Calculated properties

Calculations on the (110) surface of chalcopyrite CdGeAs2 in I-42d (8.4 Å film) with DFT-LDA yield a CBM depth below vacuum of 4.65 eV.